Computed values

At the r2SCAN level, an In atom (bonded to 6 O; 2.66 Å from the defect) at interstitial H (charge +1; as a hydroxyl; nearest metals Zn at 2.4 Å, In at 2.6 Å, In at 2.7 Å, In at 2.8 Å and In at 2.8 Å) in amorphous InGaZnO4 cooled from the melt at 3 K/ps (remark: such values missed their lab check, which had only other elements; a learned potential made the glass) shows a C_Q (e²qQ/h) of ¹¹⁵In of -178 MHz and an asymmetry parameter of the nuclear quadrupole interaction of 0.23.